Simulation summary

compound	space group	case	theory	remark	result
wurtzite GaN	P63mc	Ca on Ga's site next to a vacancy of Ga, net spin 1 μB at charge +1 and 0 μB at charge 0	HISS	the same atoms are lower as another defect; from an extrapolated curve; such barriers missed their lab check, and real ones can be far lower	ΔEb for hole capture, q = 0 (classical, from potential energy curves along the configuration coordinate) 0.15 eV
monoclinic HfO2	P21/c	Ca on Hf's site next to interstitial F, net spin 1 μB at charge -2 and 0 μB at charge -3, in a metastable form at charge -3	HISS	one charge is never the lowest (negative U); such barriers missed their lab check, and real ones can be far lower	classical barrier for electron capture at charge state -2 (configuration-coordinate diagram) 0.38 eV; electron capture barrier from Marcus theory (initial charge state -2) 0.52 eV